* monoclinic hafnium oxide, iron interstitial, total magnetic moment 2 μB for q = 0 and 1 μB for q = -1: HISS (remark: such values missed their lab check) E_abs for electron photoemission to the conduction band from q = -1 (vertical) 1.42 eV
* amorphous InGaZnO_x (In/Ga/Zn molar ratio 1/4/1), O atom (bonded to 3 Ga at 1.81 to 1.95 Å), quenched structure 8, no defects: HSE06 on r2SCAN geometries (remark: such values missed their lab check; a learned potential made the glass) C_Q(¹⁷O) 5.08 MHz
* pyridine adsorbed on α-cristobalite SiO2(101) with 4.9 NH2 per nm², not dissociated, surface concentration 0.61E14 cm-2: rev-vdW-DF2//r2SCAN+rVV10 (remark: not checked against measurements; the surface is metastable, as it has a lower form) E_ads (negative for stable adsorption) -0.49 eV
* pristine palladium (111) substrate, surface Pd atom (bonded to 9 Pd, and to C of the adsorbate; level with the adsorbate-free surface's top heavy atom; Pd-Pd 2.67 to 2.89 Å, Pd-adsorbate C 2.07 Å) beside intact adsorbed Ru(EtCp)2, 0.95 nm⁻² coverage: r2SCAN on r2SCAN+rVV10 geometries (remark: partly dissociated, with a bond stretched by over 18%) Bader charge on Pd in the ground state 0.09 e, Bader atomic charge q(Pd) in the core-hole final state, hole charge counted 0.24 e
* H/InN(0001), with the reaction site excluded from the H coverage, reaction C2H5* + H* → C2H6(g) (recombinative desorption) at two neighbouring top atoms (In-C2H5 and In-H), H on 3 of every 4 surface atoms, 1.30 nm² slab cell: r2SCAN+rVV10 q_Bader of the reacting H atom at the TS -0.05 e, q_Bader of the reacting C atom at the TS -0.32 e
* clean C54 TiSi₂(001) surface, F atom (bonded to Ti; one of 2 alike) of intact adsorbed TiF4, 0.64 nm⁻² coverage: r2SCAN ΔSCF on r2SCAN+rVV10 geometries (remark: not checked against measurements; the thin slab distorts; the surface is metastable, as it has a lower form) BE(F 1s) + Φ(adsorbate-free surface) − BE(F 1s, F bonded to Ti in TiF₄ gas) -5.11 eV, F 1s BE shift, initial-state part (adsorbate-free surface WF added, reference: F bonded to Ti in gas-phase TiF₄) -2.32 eV, F 1s BE shift due to final-state effects, referenced to F bound to Ti in TiF₄ vapor (WF of the adsorbate-free surface added to the BE) -2.79 eV
* surface reaction RhCl(PF₃)₂_ads → Rh(PF₃)₂_ads + Cl_ads on Rh(211) with 11.2 × 10¹⁴ cm⁻² of preadsorbed B, periodic surface cell of 1.78 square nanometres: harmonic transition-state theory on rev-vdW-DF2 (remark: this method missed its lab check on clean surfaces' barriers; the surface itself rearranges; only an estimate, as no saddle converged; may be too fast, as any rise to the separated fragments isn't counted) log10 of the fraction of gas-phase collisions with the surface that lead to reaction at 300 °C 0.0
* unmodified RuAl (110) surface, ordered monolayer of the sulfonic acid C18H38O3S (R-SO3H → RSO3* + ½ H2, R = octadecyl), 1-molecule cell, 3.99 molecules/nm²: BEEF-vdW on rev-vdW-DF2 geometries (remark: not checked against measurements; r2SCAN+rVV10's magnetism here may be an artefact) energy change per molecule on reaction of the gas with the uncoated surface (negative if energy is released) -2.30 eV, surface work function prior to functionalisation 4.91 eV
* aqueous cleavage of the Si-H bond of Si(OSiH3)(SiH3)2-H (a cluster model of silicon's native oxide) by acid hydrolysis with H3O⁺, adduct-free direct pathway, 1 M etchant, 3 added explicit waters: PBE0-D3(BJ)/SMD//B3LYP-D4 (remark: this method missed its lab check; probably too high, as the hydronium must stay beside the bond) G(reactant complex) − G(separated reactants) at 25 °C 37.4 kJ mol⁻¹, G_rel of the product complex (25 °C, reference: infinitely separated reactants) -20.1 kJ mol⁻¹
* one S atom on free-standing monolayer 1H-MoS2 with O in place of one S of the upper face, where it lands from above: r2SCAN+rVV10 (remark: within the noise) harmonic vib. freq. of the guest (3rd highest, fixed host) 99 cm^-1
* MgZn7Se8 (F-43m), Sc on Mg's site, an ordered alloy, in the growth that favours it most, with chemical potentials relative to the elements of -2.4 eV for Sc and -1.24 eV for Mg: r2SCAN with HSE06 band edges (remark: not checked against measurements) formation energy in the +1 charge state with the Fermi level at the valence band maximum -0.77 eV, formation energy in the -1 charge state with the Fermi level at the valence band maximum 4.88 eV, formation energy with the Fermi level at midgap 0.48 eV
* 4H-silicon carbide, complex formed by scandium at the silicon position and oxygen at the carbon position, 4H polytype, charge 0, spin 1/2, on the hexagonal site of C and the quasi-cubic site of Si, about C1 symmetry, nucleus: Si with 4 C at 1.87 to 1.89 Å, 2.92 Å from the atom with the most spin: PBEsol on HSE06 geometries local spin population from Voronoi analysis 0.030 electrons
* saturated AlN(10-10) with one Al–OH bond per topmost Al and one N–H bond per topmost N, band of the bend of NH bonded to three Al (mixed with the Mo-O stretch of O bonded to Mo; the highest in wavenumber of 3 such; one mode per cell) at the reacting site after the step O-H* + MoO2Cl2 → O-MoO2Cl* + HCl, slab model with a cell area of 0.9 nm²: rev-vdW-DF2 (remark: not checked against measurements; the product may have lower forms) infrared intensity per cell for polarization perpendicular to the surface 0.1 km/mol
* diamond (carbon), complex formed by a substitutional beryllium impurity and a substitutional aluminum impurity, charge +1, spin 1, about C3v symmetry, nucleus: C with 4 C at 1.53 to 1.54 Å, 2.42 Å from the atom with the most spin, mean of 6 alike: PBEsol on HSE06 geometries carbon-13 contact hyperfine coupling 5.24 MHz, axial component b of the carbon-13 hyperfine tensor (A∥ = a + 2b) 2.06 MHz, local spin population from Voronoi analysis 0.029 electrons
* gas-phase oxidative addition Ir(EtCp)(CO) + CH4 → IrH(EtCp)(CH3)(CO): transition-state theory with Eckart tunneling on PBE0-D3(BJ)//ωB97X-D3(BJ) (remark: the same calculation in ωB97M-V missed its lab check on rates; needs a change of spin, so may be far slower; may be far slower at low pressure; a path in another spin may be far faster; strong spin-orbit coupling is left out) triplet-channel log₁₀[k_∞(100 °C)/(cm³ molecule⁻¹ s⁻¹)] -31.6, triplet-channel log₁₀[k_∞(200 °C)/(cm³ molecule⁻¹ s⁻¹)] -27.6, triplet-channel log₁₀[k_∞(300 °C)/(cm³ molecule⁻¹ s⁻¹)] -24.9, triplet-channel log₁₀[k_∞(400 °C)/(cm³ molecule⁻¹ s⁻¹)] -22.9
* reactant complex of the gas-phase abstraction NbH3Cp2 + CH3 → NbH2Cp2 + CH4, doublet state: PW6B95-D3(BJ)//ωB97X-D3(BJ) (remark: not checked against measurements) enthalpy minus the summed enthalpies of the isolated reactants, all at 298 K -7.2 kJ mol⁻¹
* amorphous InGaZnO_x (In/Ga/Zn molar ratio 3/2/1), O atom (bonded to 2 In and 1 Ga; 3.27 Å from the defect) at an O vacancy holding one H (charge +1; as H on metal; the missing O was bonded to 2 In and 1 Ga; nearest metals Ga at 1.8 Å, In at 2.2 Å, In at 2.3 Å, In at 3.6 Å and Ga at 3.7 Å): HSE06 on r2SCAN geometries (remark: such values missed their lab check; a learned potential made the glass) C_Q(¹⁷O) 5.83 MHz
* thermal ALD of CoSi on Co/Si-terminated CoSi(100) from Co(iPr-amd)2, then Si₃H₈, doses: 10 Pa for 2 s then 100 Pa for 10 s, with 5 s purges, iPr-amd: N,N'-diisopropylacetamidinate: a mean-field microkinetic model on optB88-vdW//rev-vdW-DF2 (worse than guessing on published processes) (remark: this model missed its lab check; growth from the precursor alone may be false; the precursor already loosens a ligand as it lands; the model has no sink for the precursor's carbon, so any that stays limits growth; self-limited growth, off the film's composition, with solid Si3N4 favoured) net Co atom uptake per ALD cycle at 300 °C 1.1 atoms/nm², net Si atom uptake per ALD cycle at 300 °C 2.2 atoms/nm²
* HZO (No. 7), complex formed by a vacant hafnium site and tungsten at the hafnium position, polar orthorhombic phase, Hf and Zr in alternate (001) planes, charge -1, spin 1/2, about C1 symmetry, nucleus: Hf with 7 O at 2.02 to 2.29 Å, 3.26 Å from the atom with the most spin: HSE (remark: this charge is never the stable one; the isotropic part lacks core polarization) smallest-magnitude principal value of the ¹⁷⁷Hf hyperfine tensor -2.51 MHz, intermediate-magnitude principal value of the ¹⁷⁷Hf hyperfine tensor -2.64 MHz, largest-magnitude principal value of the ¹⁷⁷Hf hyperfine tensor -2.95 MHz
* the reaction Mo(N(CH3)2)4* → Mo(N(CH3)2)3* + N(CH3)2* on Mo(110) precovered with 5.7 CH3 per nm², 1.75 nm² cell: r2SCAN+rVV10//rev-vdW-DF2 (remark: the same calculation in rev-vdW-DF2 missed its lab check on clean surfaces' barriers) transition-state energy relative to the adsorbed reactant 0.44 eV, E_TS(covered) − E_TS(clean), both relative to the gas phase 3.99 eV
* C-type dysprosium oxide, titanium interstitial, at the chemical-potential limit giving the lowest formation energy, Δμ(Ti) = 0 eV (elemental reference): r2SCAN with HSE06 band edges (remark: a lower state may be missing; an unsure finite-size correction; the guest's 4f shell is frozen; not checked against measurements) formation energy in the +4 charge state with the Fermi level at the valence band maximum -10.80 eV, formation energy in the +3 charge state with the Fermi level at the valence band maximum -8.21 eV, formation energy with the Fermi level at midgap -0.04 eV
* β-silicon nitride (No. 176), complex formed by magnesium at the silicon position and carbon at the silicon position, global-minimum configuration found for each charge state: HSE (remark: the supercell may bias an open shell's anisotropy; not checked against measurements) defect level E(0/-1) − E_v, hydrostatic strain with ΔV/V₀ = -1.5% 2.114 eV, defect level E(0/-1) − E_v, hydrostatic strain with ΔV/V₀ = +1.5% 1.980 eV, CTL (0/-1) referenced to the valence band edge, -2% in-plane biaxial strain on (001) 2.074 eV, CTL (0/-1) referenced to the valence band edge, +2% in-plane biaxial strain on (001) 2.065 eV, (0/-1) charge transition level above the VBM at -1% strain under uniaxial stress along [100], most favorable defect orientation 2.061 eV, (0/-1) charge transition level above the VBM at +1% strain under uniaxial stress along [100], most favorable defect orientation 2.063 eV
* Cl diffusion along the coincidence interface of Ir(111) with two sheets of graphene, matched at 13:16 surface cells, rotated by 13.9°, graphene strained by -0.5% and -0.5%: rev-vdW-DF2 (remark: the same calculation in r2SCAN missed its lab check; an idealized interface) Cl_Ir–V_Ir pair migration barrier along [-101] 1.95 eV, Cl_Ir–V_Ir pair migration barrier along [1-21] 1.95 eV, Cl interstitial/interstitialcy migration energy, [-101] direction 0.59 eV, Cl interstitial/interstitialcy migration energy, [1-21] direction 0.59 eV
* homogeneous gas-phase Nb((CH₃)₃CN)(N(CH₃)₂)3 + N₂H₄ reaction producing Nb((CH₃)₃CNH)(N(CH₃)₂)3(NH₂NH): PW6B95-D3(BJ)//ωB97X-D3(BJ) (remark: not checked against measurements) enthalpy change from reactants to products at 298 K -34.4 kJ mol⁻¹